DFT results

With DFT-r2SCAN, we obtain for monoclinic ordered Hf0.75Zr0.25Ge (#8) a mass density of 10.42 g/cc, a mean nearest-neighbour (NN) spacing of 2.664 Å, a unit-cell parameter a of 7.540 Å, a length of lattice vector b of 7.721 Å, a unit-cell edge length c of 5.365 Å and a ∠(a, c) of the conventional cell of 110.5 deg. Calculations on tetragonal YTiIr2 (#123) with DFT-r2SCAN yield a mass density of 12.54 g/cc, a mean nearest-neighbour (NN) spacing of 2.750 Å, a unit-cell parameter a of 3.097 Å, a unit-cell edge length c of 7.197 Å and a ⟨d⟩ from the Ir site to its 13 NNs of 2.934 Å.